Calculated properties

We ran r2SCAN on Ru in the Mo Σ17 (530)[001] symmetric tilt GB (bcc) (substituting on the most open Mo site, one solute atom per 0.87 nm²) (remark: this method missed its lab check) and found that its segregation energy from a substitutional site in bulk Mo (negative if bound) is -0.44 eV.